formula	system	functional	remark	result
bare CoSi2(111), ending in a Si-Co-Si trilayer	Si atom (bonded to 2 H and 2 I) of intact adsorbed SiH2I2, coverage 0.91 per nm²	r2SCAN ΔSCF on r2SCAN+rVV10 geometries	its lab check passed, but had no case like this; at best metastable, as a reacted form is lower	Si 2p3/2 core-level binding energy (CLBE, Fermi-level reference, aligned to one measured peak) 101.03 eV; Si 2p3/2 relative binding energy (substrate line set to zero) 1.65 eV; initial-state Si 2p3/2 chemical shift referenced to the substrate signal 1.34 eV; screening component of the substrate-referenced silicon 2p3/2 binding-energy shift 0.31 eV
Si(100)-p(2×2) (clean, buckled dimers)	surface Si atom (bonded to 3 Si, and to Cl of the adsorbate; 0.4 Å below the adsorbate-free surface's top heavy atom; one of 2 alike) beside intact adsorbed AlCl3, surface concentration Γ = 0.85 nm⁻²	r2SCAN ΔSCF on r2SCAN+rVV10 geometries	its lab check passed, but had no case like this	binding energy E<sub>b</sub> of the silicon 2p3/2 level with respect to the vacuum level of the surface without adsorbates (calibrated to one measured line) 105.11 eV; Si 2p3/2 relative binding energy (substrate line set to zero) 0.86 eV; initial-state Si 2p3/2 chemical shift referenced to the substrate signal 0.86 eV; screening component of the substrate-referenced silicon 2p3/2 binding-energy shift 0.00 eV
clean (010)-oriented NiSi surface (Pnma convention, b shorter than a and c)	surface Si atom (bonded to 2 Ni, and to O and N of the adsorbate; 0.3 Å above the adsorbate-free surface's top heavy atom) beside reacted NO (split into N (on Ni and Si) and O (on Si)), surface concentration Γ = 0.89 nm⁻²	PBEsol ΔSCF on r2SCAN+rVV10 geometries	its lab check passed, but had no case like this; the thin slab distorts; the surface is metastable, as it has a lower form; other products may be lower	Si 2p3/2 core-level binding energy (CLBE, Fermi-level reference, aligned to one measured peak) 100.47 eV; Si 2p3/2 relative binding energy (substrate line set to zero) 0.70 eV
α-cristobalite SiO2(101) with 4.9 F per nm²	Si atom (bonded to N and 3 C) of intact adsorbed SiMe3(NMe2), coverage 0.61 per nm²	HSE06 ΔSCF on r2SCAN+rVV10 geometries	its lab check passed, but had no case like this	binding energy E<sub>b</sub> of the silicon 2p3/2 level with respect to the vacuum level of the surface without adsorbates (calibrated to one measured line) 107.21 eV; Si 2p3/2 relative binding energy (substrate line set to zero) -2.63 eV
β-Si<sub>3</sub>N<sub>4</sub> (0001) with surface densities of 6.0 nm⁻² for NH<sub>2</sub> and 6.0 nm⁻² for NH	Si atom (in H4NSi; bonded to 2 H and N, and to N of the surface) of the adsorbed product of the step N-SiH2I* + NH3 → N-SiH2(NH2)* + HI (earlier: SiH2I2 binds at N-H and loses I as HI), surface concentration Γ = 0.67 nm⁻²	HSE06 ΔSCF on r2SCAN+rVV10 geometries	its lab check passed, but had no case like this; the product may have lower forms	binding energy E<sub>b</sub> of the silicon 2p3/2 level with respect to the vacuum level of the surface without adsorbates (calibrated to one measured line) 105.41 eV; Si 2p3/2 relative binding energy (substrate line set to zero) 0.73 eV
H-terminated Si<sub>0.5</sub>Ge<sub>0.5</sub>(100)-(2×1) (one H per dimer atom)	surface Si atom (bonded to H, Si and Ge, and to C of the adsorbate; level with the adsorbate-free surface's top heavy atom) beside reacted CF2 (inserted into a surface Ge-Si bond), surface concentration Γ = 0.82 nm⁻²	PBEsol ΔSCF on r2SCAN+rVV10 geometries	one random arrangement of the alloy; other products may be lower	binding energy E<sub>b</sub> of the silicon 2p3/2 level with respect to the vacuum level of the surface without adsorbates (calibrated to one measured line) 104.41 eV; Si 2p3/2 relative binding energy (substrate line set to zero) 0.32 eV
pristine Ir(111)	Si atom (bonded to 3 C and Cl) of intact adsorbed SiMe3Cl, surface concentration Γ = 0.98 nm⁻²	PBEsol ΔSCF on r2SCAN+rVV10 geometries	its lab check passed, but had no case like this; at best metastable, as a reacted form is lower	Si 2p3/2 core-level binding energy (CLBE, Fermi-level reference, aligned to one measured peak) 100.84 eV
Ru(0001), with a quarter layer of O in hcp hollows (2×2)	Si atom (in C6H18N3Si; bonded to 3 N, and to O of the surface) of reacted SiH(NMe2)3 (split into C6H18N3Si (on O) and H (on Ru)), coverage 0.99 per nm²	RPBE ΔSCF on r2SCAN+rVV10 geometries	its lab check passed, but had no case like this; other products may be lower	Si 2p3/2 core-level binding energy (CLBE, Fermi-level reference, aligned to one measured peak) 101.68 eV